Sr<sub>2</sub>NbTiO<sub>6</sub> (P4/mmm), -1% equibiaxial strain in (001)
functional: DFT-PBEsol
V/N: 12 A^3/atom

ZrMoTi2Si4 (Pmmm)
functional: DFT-PBE
V/N: 16 A^3/atom

HfZrO4 (P-4m2)
functional: DFT-PBE
V/N: 11 A^3/atom

Ca<sub>3</sub>PbF<sub>8</sub> (Cmmm), -1.5% equibiaxial strain in (001)
functional: PET-MAD-S 1.6 (machine-learned potential)
V/N: 14 A^3/atom